When an As-vacancy defect near the interface of pseudomorphically strained Al0.25Ga0.75As on GaAs(001) (z = 2.1 Å into Al0.25Ga0.75As, with z = 0 at interface 1, site surrounded by 1 Al and 3 Ga nearest neighbours) is calculated with DFT (r2SCAN) (remark: one site in one model; a metastable level in HSE06; not converged with the cell's size; the same calculation in HSE06 missed its lab check), the E_t − E_v (0/-1), GaAs is 0.41 eV, the E_t − E_v (-1/-2), GaAs is 0.85 eV and the E_t − E_v (-2/-3), GaAs is 0.82 eV.
When interstitial H close to the interface of Al2O3 on the As-terminated (001) surface of GaAs (8.8 Å into the GaAs from interface 1, the upper As-terminated (001) face of GaAs against Al2O3, bonded to 1 As + 1 Ga at charge +1, bonded to 1 Ga at charge -1) is calculated with hybrid DFT (HSE06) (remark: one site in one model; a metastable level; this method missed its lab check), the E_t − E_v (+1/0), GaAs is 1.24 eV, the (+1/0) charge transition level below the CBM of GaAs is 0.01 eV, the (+1/0) charge transition level above the a-Al2O3 VBM is 5.16 eV, the CTL (+1/0) depth below the a-Al2O3 CBM is 0.28 eV, the E_t − E_v (0/-1), GaAs is 0.34 eV and the (0/-1) charge transition level below the CBM of GaAs is 0.91 eV.
When an O-vacancy defect close to the HfO2-on-GaAs(001) interface (GaAs termination: Ga) (4.4 Å into the amorphous HfO2 from interface 2, the lower cation-terminated (001) face of GaAs against HfO2, at a site bonded to 3 Hf) is calculated with hybrid DFT (HSE06) (remark: one site in one model; one charge is only metastable; this method missed its lab check), the E_t − E_v (+1/0), GaAs is 1.75 eV, the (+1/0) charge transition level below the CBM of GaAs is -0.50 eV, the (+1/0) charge transition level above the a-HfO2 VBM is 3.92 eV and the CTL (+1/0) depth below the a-HfO2 CBM is 1.64 eV.